Calculated properties

P at the Σ11 (113)[1-10] symmetric tilt grain boundary of fcc Ag, Ag substitutional site, 2.5 Å off the boundary plane, 1 solute/0.70 nm² / r2SCAN (remark: this method missed its lab check) / solute segregation energy, referenced to a substitutional site in bulk Ag (negative values favour segregation): 0.08 eV